Simulation summary

## gas-phase oxidative addition Mo(CH2CHCH2)Cp(CO) + CH4 → MoH(CH2CHCH2)(CH3)Cp(CO)
transition-state theory with Eckart tunneling on ωB97M-V//ωB97X-D3(BJ) results
remark: this method missed its lab check on rates; may be far slower at low pressure
log10 of the reaction probability per collision (100 °C, high-pressure limit): -10.6
log10 of the reaction probability per collision (200 °C, high-pressure limit): -9.3
log10 of the reaction probability per collision (300 °C, high-pressure limit): -8.4
log10 of the reaction probability per collision (400 °C, high-pressure limit): -7.8

## gas-phase reaction of Ir(hfac)(CO) with CH3OH to give IrH(CH3O)(hfac)(CO), hfac: hexafluoroacetylacetonate
transition-state theory with Eckart tunneling on ωB97M-V//ωB97X-D3(BJ) results
remark: this method missed its lab check on rates; overstated, as the saddle lies below the reactants; may be far slower at low pressure
log10 of the reaction probability per collision (100 °C, high-pressure limit): -0.1
log10 of the reaction probability per collision (200 °C, high-pressure limit): -0.6
log10 of the reaction probability per collision (300 °C, high-pressure limit): -1.4
log10 of the reaction probability per collision (400 °C, high-pressure limit): -2.0

## the gas-phase ligand exchange Rh(C2H4)2(acac) + SiH2Cl2 → Rh(C2H4)2Cl + SiH2ClOC(CH3)(CHC(CH3)(O)), acac: acetylacetonate
transition-state theory with Eckart tunneling on ωB97M-V//ωB97X-D3(BJ) results
remark: not checked against measurements
log10 of the reaction probability per collision (100 °C, high-pressure limit): -14.1
log10 of the reaction probability per collision (200 °C, high-pressure limit): -12.4
log10 of the reaction probability per collision (300 °C, high-pressure limit): -11.3
log10 of the reaction probability per collision (400 °C, high-pressure limit): -10.5

## gas-phase ligand exchange via proton transfer InF3 + CH3C(O)OH → In(CH3C(O)O)F2 + HF
transition-state theory with Eckart tunneling on ωB97M-V//ωB97X-D3(BJ) results
remark: this method missed its lab check on rates; in ωB97M-V at 300 °C it's limited by collisions, so only an upper bound; overstated, as the saddle lies below the reactants
log10 of the reaction probability per collision (100 °C, high-pressure limit): 0.0
log10 of the reaction probability per collision (200 °C, high-pressure limit): 0.0
log10 of the reaction probability per collision (300 °C, high-pressure limit): 0.0
log10 of the reaction probability per collision (400 °C, high-pressure limit): 0.0

## gas-phase protolysis MoHCp(CO)3 + N2H4 → MoH(NH2NH)(CO)3 + CpH
transition-state theory with Eckart tunneling on ωB97M-V//ωB97X-D3(BJ) results
remark: this method missed its lab check on rates
log10 of the reaction probability per collision (100 °C, high-pressure limit): -26.2
log10 of the reaction probability per collision (200 °C, high-pressure limit): -21.9
log10 of the reaction probability per collision (300 °C, high-pressure limit): -19.0
log10 of the reaction probability per collision (400 °C, high-pressure limit): -17.0

## the gas-phase silylation Ir(acac)(cod) + SiHCl3 → Ir(SiCl3)(cod) + Hacac, Hacac: acetylacetone (enol), acac: acetylacetonate, cod: 1,5-cyclooctadiene
transition-state theory with Eckart tunneling on ωB97M-V//ωB97X-D3(BJ) results
remark: not checked against measurements
log10 of the reaction probability per collision (100 °C, high-pressure limit): -11.6
log10 of the reaction probability per collision (200 °C, high-pressure limit): -9.6
log10 of the reaction probability per collision (300 °C, high-pressure limit): -8.9
log10 of the reaction probability per collision (400 °C, high-pressure limit): -8.5

## protonolysis reaction Si(CH3)(NH2)3(g) + NH3(g) → Si(NH2)4(g) + CH4(g)
transition-state theory with Eckart tunneling on ωB97M-V//ωB97X-D3(BJ) results
remark: this method missed its lab check on rates
log10 of the reaction probability per collision (100 °C, high-pressure limit): -30.0
log10 of the reaction probability per collision (200 °C, high-pressure limit): -24.8
log10 of the reaction probability per collision (300 °C, high-pressure limit): -21.4
log10 of the reaction probability per collision (400 °C, high-pressure limit): -18.9

## protonolysis reaction SiF4(g) + (CH3)2NNH2(g) → SiF3NHN(CH3)2(g) + HF(g)
transition-state theory with Eckart tunneling on ωB97M-V//ωB97X-D3(BJ) results
remark: this method missed its lab check on rates
log10 of the reaction probability per collision (100 °C, high-pressure limit): -19.2
log10 of the reaction probability per collision (200 °C, high-pressure limit): -16.3
log10 of the reaction probability per collision (300 °C, high-pressure limit): -14.3
log10 of the reaction probability per collision (400 °C, high-pressure limit): -13.0

## gas-phase protolysis Ta((CH3)3CN)(N(CH3)2)3 + (CH3)2NNH2 → Ta(CH3N(CH3)NH)((CH3)3CN)(N(CH3)2)2 + HN(CH3)2
transition-state theory with Eckart tunneling on ωB97M-V//ωB97X-D3(BJ) results
remark: this method missed its lab check on rates
log10 of the reaction probability per collision (100 °C, high-pressure limit): -9.4
log10 of the reaction probability per collision (200 °C, high-pressure limit): -9.0
log10 of the reaction probability per collision (300 °C, high-pressure limit): -8.7
log10 of the reaction probability per collision (400 °C, high-pressure limit): -8.5

## protonolysis reaction Al(CH3)2F(g) + HF(g) → Al(CH3)F2(g) + CH4(g)
transition-state theory with Eckart tunneling on ωB97M-V//ωB97X-D3(BJ) results
remark: this method missed its lab check on rates; overstated, as the saddle lies below the reactants
log10 of the reaction probability per collision (100 °C, high-pressure limit): -1.2
log10 of the reaction probability per collision (200 °C, high-pressure limit): -1.8
log10 of the reaction probability per collision (300 °C, high-pressure limit): -2.2
log10 of the reaction probability per collision (400 °C, high-pressure limit): -2.4

## gas-phase abstraction MoO2(acac)2 + CH3 → MoO2(CH3C(O)CHC(CH2)O)(acac) + CH4, acac: acetylacetonate
transition-state theory with Eckart tunneling on ωB97M-V//ωB97X-D3(BJ) results
remark: not checked against measurements
log10 of the reaction probability per collision (100 °C, high-pressure limit): -8.7
log10 of the reaction probability per collision (200 °C, high-pressure limit): -8.0
log10 of the reaction probability per collision (300 °C, high-pressure limit): -7.4
log10 of the reaction probability per collision (400 °C, high-pressure limit): -6.9

## the gas-phase ligand exchange Rh(Me-amd)(CO)2 + Al(CH3)3 → Rh(CH3)(CO)2 + Al(Me-amd)(CH3)2, Me-amd: N,N'-dimethylacetamidinate
transition-state theory with Eckart tunneling on ωB97M-V//ωB97X-D3(BJ) results
remark: not checked against measurements; one step's saddle wasn't found in DFT; overstated, as the saddle lies below the reactants; the pair may be trapped as a complex
log10 of the reaction probability per collision (100 °C, high-pressure limit): -0.1
log10 of the reaction probability per collision (200 °C, high-pressure limit): -1.0
log10 of the reaction probability per collision (300 °C, high-pressure limit): -1.9
log10 of the reaction probability per collision (400 °C, high-pressure limit): -2.5